DFT results

When aluminum niobate (space group I4_1md) is calculated with r²SCAN, the calculated smallest direct gap is 2.572 eV.
We ran PET-OMat-S (machine-learned potential) on NaSbSe2 (space group R-3m) and found that its lowest optical phonon at the zone centre (negative if imaginary) is 60.78 cm⁻¹.
We ran r²SCAN on KLi5Bi2 (space group P3m1) and found that its formation energy is -0.58 eV per atom.
We ran HSE on HfZrMn4 (space group F-43m) (uniaxial strain ε = +0.5% along [110]) and found that its calculated band gap is 0.00 eV.
When Mg2CdHgSe4 (space group Pm) is calculated with r²SCAN, the volume is 28.8 Å³ per atom.
We ran WC on MgLaCuZn (space group F-43m) and found that its volume is 20.4 Å³ per atom.
When LuIn3C6N12 (space group R3) is calculated with GGA-PBEsol, the hole mass (harmonic mean over directions) is 1.547 m_e, the shear modulus (Hill average) is 28.66 GPa, the Young's modulus (Hill average) is 76.76 GPa, the highest zone-centre vibration of the computed cell is 2226 cm⁻¹, the energy of mixing from Lu2C3N6 and In2C3N6 in the R-3c structure is 5.392 meV/atom and the Poisson's ratio (Hill average) is 0.339.
When Au2Ag8InSb (space group C2/m) (under 5 GPa) is calculated with HSE, the calculated band gap is 0.00 eV.
When SrFeCoSi2 (space group I-4m2) is calculated with HISS, the calculated band gap is 0.00 eV.
We ran HSE on Sn4CGe3 (space group Amm2) and found that its volume is 25.6 Å³ per atom.
We ran BEEF-vdW on AcSCl (space group F-43m) (biaxially strained by -1% in the (111) plane) and found that its energy relative to the unstrained cell is 1.315 meV/atom and its mean in-plane stress, positive in tension is -0.662 GPa.
We ran r2SCAN+SOC on Na2YBiSe4 (space group P2/m) and found that its formation energy is -1.38 eV per atom.
When PtPd2 (space group Cmcm) (uniaxial strain ε = -4.5% along [001]) is calculated with r2SCAN-L, the density of states within about 0.2 eV of the Fermi level is 1.878 states/eV per atom, the energy relative to the unstrained cell is 5.030 meV/atom and the uniaxial stress, positive in tension is -2.199 GPa.
When NaSnH (space group P21/m) is calculated with TASK, the calculated band gap is 0.58 eV.
We ran r2SCAN+rVV10 on TaNbCo (space group Fmmm) and found that its volume is 15.2 Å³ per atom.
When Pd3Pt5B4 (space group Cm) is calculated with HSE, the volume is 12.8 Å³ per atom.
We ran r²SCAN on CuCrO2 (space group Cmcm) (+3% uniaxial strain along [100]) and found that its magnetic moment is 0.00 μB per atom.
When PbHgSe2 (space group P3m1) is calculated with SOGGA11, the lowest optical phonon at the zone centre (negative if imaginary) is 11.81 cm⁻¹.
We ran r2SCAN+D3(BJ) on TiSnS3Se (space group Pm) and found that its density of states within about 0.2 eV of the Fermi level is 0.162 states/eV per atom.
We ran r²SCAN on TiTaNbIr (space group F-43m) (biaxially strained by -1% in the (001) plane) and found that its density of states within about 0.2 eV of the Fermi level is 0.738 states/eV per atom, its mean Fermi velocity is 3.626 10⁵ m/s, its energy relative to the unstrained cell is 3.696 meV/atom and its mean in-plane stress, positive in tension is -3.782 GPa.
We ran r²SCAN on Ba2TaMnO6 (space group Fm-3m) (remark: not the ground state) and found that its lowest optical phonon at the zone centre (negative if imaginary) is 127.4 cm⁻¹.
We ran B3PW91 on Sr2GeSiN4 (space group I-4) and found that its calculated smallest direct gap is 5.178 eV.
We ran PET-OMAD-S+D3(BJ) (machine-learned potential) on NaCl-type barium oxide (under 8 GPa) and found that its volume is 18.6 Å³ per atom.
We ran r²SCAN on Ga2Al2N3As (space group Cmm2) and found that its volume is 13.4 Å³ per atom.